| crystal | symmetry | functional | result |
|---|---|---|---|
| ZnCu₂SiTe₃S | Cm | r²SCAN | bulk modulus 62 GPa |
| intermetallic Mg₁₆PdAl₁₂ | Cm | r²SCAN | volume 19.3 Å³/atom |
| V₄GeC₂As | P6̄m2 | r²SCAN | interband ε2 (3 eV) 11; interband ε2 (5 eV) 17 |
| In₂Ge₃Br₈ | C2/m | r²SCAN+rVV10 | electrons per atom (filled shells, Br 4p) 5.3; band centre from the valence band top (filled shells, Br 4p) -2.95 eV |
| intermetallic La₂Au₃Ga₄Sn | P4̄m2 | r²SCAN | absorption of a small sphere in water (400 to 700 nm) 14 μm²/μm³; absorption of a small sphere in water (700 to 1350 nm) 5.7 μm²/μm³ |
| strontium manganese tantalum nitride SrMnTa₂N₄ | Cmcm | r²SCAN | shear modulus 121 GPa; Young's modulus 304 GPa; Poisson ratio 0.25; density 9.76 g/cm³; hydrostatic bulk modulus 203 GPa; universal anisotropy index 0.10 |
| Mn₃FeSn₂P₆O₂₄ | P1 | r²SCAN+U | electron mass (at 12° from [01−1]) 3.4 m_e; electron mass (at 4° from a) 4.7 m_e; electron mass (at 13° from [1−1−1]) 17 m_e |
| intermetallic ZrTiGa₂ | Pmmm | r²SCAN | states at the Fermi level 0.58 per eV per atom |
| potassium vanadium bromide KVBr₄ | P1̄ | r²SCAN+U+rVV10 | hole mass (at 3° from a) 1.6 m_e; hole mass (at 5° from the normal to the ab plane) 3.8 m_e; hole mass (at 18° from b) 9.3 m_e |
| spinel Rh₂MnO₄ | - | r²SCAN+U | mean spins with what they induce (Mn) 5 μB |
| thallium lead protactinium sulfide Tl₃Pb₂PaS₆ | C2/m | r²SCAN+rVV10 | electrons per atom (filled shells, Pa 6d) 2.8; electrons per atom (filled shells, Pa 5f) 1.7; band centre from the valence band top (filled shells, Pa 5f) -1.11 eV; electrons per atom (filled shells, S 3p) 4.5; band centre from the valence band top (filled shells, S 3p) -1.87 eV |
| calcium actinium tin nitride Ca₂AcSnN | P4/mmm | r²SCAN+rVV10 | states at Fermi level with spin-orbit coupling 0.02 per eV per atom |